Within B3LYP-D4/C-PCM, the aqueous cleavage of the Si-H bond of Si(SiH3)3-H (a cluster model of silicon) by HF with H3O⁺ (3 more waters included explicitly, 1 mol dm⁻³ etchant with its components already associated, proceeds directly with no adduct) (remark: this method missed its lab check) is found to have a free-energy increase ΔG at 25 °C between the two states identified by ωB97M-V as setting the barrier of 128.6 kJ/mol.